DFT results

We ran r2SCAN on Ru4Ga3Sn in P4/mmm and found that its absorption of a small sphere in water (400 to 700 nm) is 15 μm²/μm³ and its absorption of a small sphere in water (700 to 1350 nm) is 13 μm²/μm³.
When SiO2 (amorphous) is measured, the electron mass is 0.5 m_e (film, tunnelling effective mass, thermally grown thin oxide, Fowler-Nordheim tunnelling). We ran r2SCAN on SiO2 in P6222 and found that its electron mass (in the ab plane) is 0.54 m_e and its electron mass (along c) is 0.52 m_e.